Simulation summary

| formula | case | theory | remark | d(As-Ge) of the new bond, product [Å] | d(H-Ge) of the new bond, product [Å] |
|---|---|---|---|---|---|
| clean strained-Ge (001) surface (2×1, −3.0% in-plane strain) | reaction AsH3(g) → AsH2* + H* (dissociative adsorption) at the two atoms of one dimer (bare Ge and bare Ge), periodic surface cell, 2.41 nm² | r²SCAN+rVV10 | - | 2.44 | 1.54 |
| unpassivated, adsorbate-free Si(001) surface, 2×1 | reaction AsH2C(CH3)3(g) → AsHC(CH3)3* + H* (dissociative adsorption) at neighbouring atoms of two dimers in one row (bare Ge and bare Ge), periodic surface cell, 2.36 nm² | r²SCAN+rVV10 | the path was followed in a higher electronic state | 2.44 | 1.53 |